Calculated properties

According to r2SCAN+rVV10, a C atom (bonded to 3 H and Si) of gaseous methylsilane (SiH3Me) (free molecule) has a C–H bond length of 1.09 Å and a C–Si bond length of 1.87 Å.

At the r²SCAN level, the point defect C_i in NiSi (Pnma) (remark: not checked against measurements) shows a formation energy relative to the most stable C site in the extreme Ni-rich limit, where a native defect has zero formation energy of 0.90 eV, a formation energy relative to the most stable C site in the extreme Si-rich limit, where a native defect has zero formation energy of 1.76 eV and an E_f − E_f,min for C sites at mid-range chemical potentials of 0.71 eV.

At the HSE06 on r2SCAN geometries level, an O atom (bonded to 2 In and 1 Ga; to 2 In, 1 Ga and 1 Zn without the defect; 2.88 Å from the defect) at an O vacancy holding two H (charge +2; as one H on metal and a hydroxyl; the missing O was bonded to 2 In and 1 Ga; nearest metals Ga at 1.9 Å, In at 2.0 Å, In at 2.3 Å, Ga at 3.3 Å and Zn at 3.6 Å) in amorphous InGaZnO4 (cooled at 3 K/ps) (remark: such values missed their lab check; a learned potential made the glass) shows a ¹⁷O NMR quadrupolar coupling parameter C_Q of 3.82 MHz.

At the r2SCAN+rVV10 level, the band of the umbrella of SiH3 bonded to Si (one mode per cell) at the reacting site after the step SiH4(g) → SiH3* + H* (at the two atoms of one dimer (bare Si and bare Si)) on clean Si0.25Ge0.75(001)-2×1 (2.5 nm² cell) (remark: the product may have lower forms) shows a harmonic vibrational wavenumber ν̃ of 857 cm⁻¹ and a ν̃_harm with H replaced by ²H of 639 cm⁻¹.

According to rev-vdW-DF2//r2SCAN+rVV10, the reaction Ta(NMe2)5 → C10H29N5Ta* + H* (by C-H scission; Ta(NMe2)5 = pentakis(dimethylamido)tantalum) on W (110), bare (in-plane cell area 1.13 nm²) (remark: not checked against measurements) has an annealed-surface reaction energy, separated reactants to adsorbed products of -2.91 eV.

According to r2SCAN+rVV10 with HSE06 band edges, the point defect Y_Ge in orthorhombic GeSe (remark: a further charge may be stable; this method missed its lab check) has a most positive stable charge of 1 e and a lowest stable defect charge state of 0.00 e.

According to r2SCAN+rVV10//rev-vdW-DF2, CH3CH2CH2CH2(a) → CH3CH2CH2CH(a) + H(a) on the Ru(10-11) facet (remark: not checked against measurements) has a ΔE_r (each adsorbed species calculated separately) of -0.46 eV.

According to HSE06-D3(BJ)//r2SCAN+rVV10 with a ωB97M-V cluster correction, the etch step (*O)3SiH + HF(g) → (*O)3SiF + H2(g) (HF replacing H) on α-cristobalite SiO2(101) with 4.9 Si-H per nm² (A_cell = 1.63 nm²) (remark: r2SCAN+rVV10 missed its lab check on barriers) has an activation energy E_a with respect to the adsorbed reactant state of 1.61 eV, a relative TS energy (separated reactants = 0) of 1.37 eV and a reverse barrier height measured from the adsorbed product state of 2.85 eV.

According to r2SCAN+rVV10, a Zn atom (bonded to 2 Cl, and to 2 O of the surface) of intact adsorbed ZnCl2 on hydroxylated α-Al2O3(0001) surface with 15.3 bridging OH groups per nm² (surface concentration Γ = 0.73 nm⁻²) has a Zn–Cl bond length of 2.19 Å, a shortest adsorbate–surface Zn–O distance of 2.06 Å, a d_max(Zn–O_surf) of 2.10 Å and a vertical offset Δz from the highest non-H atom of the pre-adsorption surface of 1.7 Å.

At the ωB97X-D3(BJ) level, the transition state for the gas-phase protolysis reaction Ga(C2H5)3 + N2H4 → Ga(NH2NH)(C2H5)2 + C2H6 (on the S = 0 spin surface) shows a magnitude of ν_imag of 1564 cm⁻¹, a length of the additional Ga-H bond between the two reactants of 1.84 Å, a Ga–H Mayer BO (additional inter-reactant bond) of 0.15 and a q_Hirshfeld (first reactant fragment) of 0.01 e.

At the LAK on r2SCAN geometries level, an In atom (bonded to 6 O; to 5 O without the defect; 3.40 Å from the defect) at interstitial H (charge -1; as H on metal; nearest metals In at 1.8 Å, Ga at 2.0 Å, Ga at 2.6 Å, Zn at 2.8 Å and In at 3.4 Å) in amorphous 5:1:3 indium-gallium-zinc oxide (remark: such values missed their lab check, which had only other elements; a learned potential made the glass; usually not the lowest form at this charge) shows a C_Q(¹¹⁵In) of 246 MHz.

According to harmonic transition-state theory on r2SCAN+rVV10//rev-vdW-DF2, CCCC* dissociation to 2 C2* on the Al termination of Al3Ta(110) (remark: the same calculation in rev-vdW-DF2 missed its lab check on barriers) has a log10 of the forward rate constant in s⁻¹ at 200 °C of 6.6, a log10 of the forward rate constant in s⁻¹ at 300 °C of 7.8 and a log10 of the forward rate constant in s⁻¹ at 400 °C of 8.7.

At the RPBE//rev-vdW-DF2 level, the reaction CHCHC* + O* → CCHC* + OH* on Rh(211) (remark: a much lower path may exist) shows an E_TS − E_IS, with the reactants adsorbed separately as the initial state of 1.83 eV.

According to LDA on r2SCAN geometries, the antiphase domain boundary on (111) in GaNi3 (Pm-3m) (R = 1/2[1-10], after in-plane sliding away from the ideal structure) (remark: the same calculation in r2SCAN missed its lab check) has a planar fault energy of 72.8 mJ/m².

According to r2SCAN+rVV10, the reaction HfCpCl3 → Hf(C5H5)Cl2* + Cl* (HfCpCl3 = trichloro(cyclopentadienyl)hafnium) on amorphous TiO2 with 4.1 OH per nm² (1.46 nm² cell) (remark: one patch of a glass that a learned potential made; the saddle may be that of another motion) has a transition-state Bader charge of the reacting O atom of -1.22 e, a transition-state Bader charge of the reacting Ti atom of 2.33 e, a transition-state Bader charge of the reacting Hf atom of 2.46 e and a transition-state Bader charge of the reacting Cl atom of -0.66 e.

At the optB88-vdW//rev-vdW-DF2 level, the reaction Mo(N(CH3)2)4* → Mo(CH3NCH2)(N(CH3)2)3* + H* on Mo(110) precovered with 3.4 N(CH3)2 per nm² (1.75 nm² cell) (remark: the same calculation in rev-vdW-DF2 missed its lab check on clean surfaces' barriers; the barrier may be too low, as DFT didn't follow the whole path) shows a barrier height from the adsorbed reactant to the transition state of 0.29 eV, a transition-state energy relative to the gas-phase reactant of -0.63 eV and a transition-state energy relative to that on the clean surface, both referenced to the gas phase of 2.90 eV.